Calculated properties

formula; case; theory; remark; result
gas-phase reaction Al(CH3)3 + SiH(NH2)3 → AlH(CH3)2 + Si(CH3)(NH2)3; "second reactant: a molecular model of a hydride on nitride; surface modeled: silicon nitride"; PBE0-D3(BJ)//ωB97X-D3(BJ); "not checked against measurements; another of the model's groups binds in the highest saddle, which may lie too low"; enthalpy of activation at 298 K (singlet pathway, from separated reactants) 26.0 kJ/mol
the gas-phase reaction InMe2(vinyl) → InHMe2 + C2H2; -; CCSD(T)//PBE0-D3(BJ); not checked against measurements; enthalpy of activation at 298 K (one step) 214.3 kJ/mol
gas-phase addition of N2H4 to VOCl3 to form V(NH2NH)(OH)Cl3; -; CCSD(T)//ωB97X-D3(BJ); "not checked against measurements; its basis overbinds saddles with such heavy atoms, so the barrier is probably too low"; enthalpy of activation at 298 K (singlet pathway, from separated reactants) 86.4 kJ/mol
the gas-phase reaction Sn(dmamp)2 + NH3 → Sn(NH2)(dmamp) + Hdmamp; dmamp: 1-dimethylamino-2-methyl-2-propoxo; PBE0-D3(BJ); "not checked against measurements; the saddle lies below the separated products; the barrier from the reactants' complex may be much higher"; "ΔH^‡ at 298 K for one step, referenced to isolated reactants 48.1 kJ/mol; Eyring activation entropy of one step at 298 K and 1 bar, with separated reactants as reference -150 J/(mol K)"
gas-phase reaction SiH3(OiPr) → SiH2 + iPrOH; -; ωB97M(2)//PBE0-D3(BJ); not checked against measurements; enthalpy of activation at 298 K (one step) 317.4 kJ/mol
the gas-phase ligand exchange TiCl4 + SiH2I2 → TiCl3I + SiH2ClI; -; CCSD(T)//ωB97X-D3(BJ); "not checked against measurements; its basis overbinds saddles with such heavy atoms, so the barrier is probably too low"; enthalpy of activation at 298 K (singlet pathway, from separated reactants) 98.2 kJ/mol
bimolecular gas-phase abstraction step Cl + Al(CH3)2Cl → Al(CH2)(CH3)Cl + HCl; -; ωB97M-V//ωB97X-D3(BJ); "this method missed its lab check on activation energies; the saddle lies below the separated products"; enthalpy of the doublet transition state relative to the separated reactants at 298 K -32.8 kJ/mol
gas-phase abstraction reaction of GaF3 with SiH3 to give GaF2 and SiH3F; -; PBE0-D3(BJ)//ωB97X-D3(BJ); the same calculation in ωB97M-V missed its lab check on activation energies; enthalpy of the doublet transition state relative to the separated reactants at 298 K -45.9 kJ/mol